Calculated properties

We ran r²SCAN+rVV10 on Zn6Pt2Pd4Sr3 in I4/mmm and found that its volume per atom is 19.3 Å^3/atom. When Heusler GaTiRu2 in Fm-3m is calculated with DFT (r2SCAN), the volume per atom is 13.9 Å^3/atom.